formula & symmetry & case & method & result & measured \\
\hline
aluminum phosphide & F$\bar{4}$3m & on the lattice of AlAs & PBEsol & one-third of the trace of the high-frequency dielectric tensor 8.648; polarization-averaged long-wavelength refractive index 2.941; birefringence (n$_e$ − n$_o$) 0.000 & unstrained AlP (zinc-blende, F-43m): electronic permittivity = 7.5; unstrained AlP (zincblende, F-43m): refractive index = 3 (at 500 nm) \\
GaSbTe$_3$ & - & nanosheet & LDA & average DOS within approximately ±0.2 eV of the Fermi level 0.399 states/eV per atom & - \\
TaMo & Cmmm & - & PET-MAD-S 1.6 (machine-learned potential) & atomic volume 16.8 Å³ per atom & - \\
27R-silicon carbide & R3m & +3% biaxial strain in the (0001) plane & HSE06 & theoretical direct band gap 4.113 eV & unstrained SiC (cubic, F-43m): smallest direct gap = 6.0 eV (300 K) \\
In$_2$AlSb$_3$ & I$\bar{4}$m2 & - & PET-MAD-S 1.6 (machine-learned potential) & single-crystal elastic constant C44 30.14 GPa; Poisson's ratio (Voigt–Reuss–Hill average) 0.287; estimated Vickers hardness (empirical correlation) 3.408 GPa; longitudinal acoustic velocity (polycrystalline average) 3.808 km/s; speed of sound (shear waves, polycrystal) 2.081 km/s; elastic Debye temperature θ$_D$ 215.4 K & - \\
SrCaAsBr & Pmm2 & on the lattice of SrCaAsI & rev-vdW-DF2 & modulus of rigidity (Hill average) 3.08 GPa; E$_{VRH}$ 8.64 GPa; Poisson's ratio (Voigt–Reuss–Hill average) 0.402; longitudinal acoustic velocity (polycrystalline average) 2.673 km/s; speed of sound (shear waves, polycrystal) 1.080 km/s & - \\
Pb$_2$Ag$_2$CTe & P$\bar{6}$m2 & - & PET-OMat-S (machine-learned potential) & atomic volume 24.8 Å³ per atom & - \\
TiWO$_5$ & Pmc2$_1$ & -2% biaxial strain in the (001) plane & PBE & strain energy 3.181 meV/atom; mean in-plane stress (negative in compression) -1.329 GPa & - \\
Sc$_3$InN$_4$ & Cmmm & - & PET-MAD-S 1.6+D3(BJ) (machine-learned potential) & total energy minus that of the C2/m configuration in which 46% of pairs are unlike -5.558 meV/atom & - \\
Zr$_2$Te$_3$ & R$\bar{3}$ & - & PBEsol & average DOS within approximately ±0.2 eV of the Fermi level 0.472 states/eV per atom & - \\
Zn$_2$SSe & P6$_3$mc & +2% biaxial strain in the (0001) plane & HSE06@PBE & theoretical direct band gap 2.321 eV & - \\
WSeTe & - & nanosheet, +6% uniaxial strain along a shortest lattice vector & r2SCAN & workfunction 5.01 eV & - \\